First-principles data

Within transition-state theory on HSE06-D3(BJ)//r2SCAN+rVV10, the reaction [C5H7O2]* + Mo(MeCp)(CO)2(NO) → [C5H7O2]Mo(MeCp)(CO)(NO)* + CO (Mo(MeCp)(CO)2(NO) = dicarbonyl(methylcyclopentadienyl)(nitrosyl)molybdenum) at a full inhibitor layer of acetylacetone (enol) (bound by Hacac + NH2* → C5H7O2* + NH3; 3.4 per nm²), less one molecule per cell, on a-Si$_3$N$_4$ with an areal density of 4.3 per nm² for NH$_2$ and 4.3 per nm² for NH (1.16 nm² cell, gas at 10 Pa) (remark: not checked against measurements; its edge-sharing tetrahedra may be unusually reactive; one patch of a glass that a learned potential made; the slab has a lower form; with estimated vibrations) is found to have an Arrhenius activation energy of the gaseous product's desorption step, 250 °C of 0.15 eV and a base-10 logarithm of the product desorption rate constant in s⁻¹ at 250 °C of 12.4.
The reaction O-H* + Hf(MeCp)2Me(OMe) → O-Hf(MeCp)2(OMe)* + CH4 (Hf(MeCp)2Me(OMe) = methoxo(methyl)bis(methylcyclopentadienyl)hafnium) on amorphous HfO$_2$ with 6.7 OH/nm² (1.19 nm² cell, gas at 10 Pa) was studied in transition-state theory on HSE06-D3(BJ)//r2SCAN+rVV10 (remark: not checked against measurements; one patch of a glass that a learned potential made; with estimated vibrations), where its Arrhenius activation energy of the gaseous product's desorption step, 250 °C equals 0.33 eV and its base-10 logarithm of the product desorption rate constant in s⁻¹ at 250 °C equals 12.5.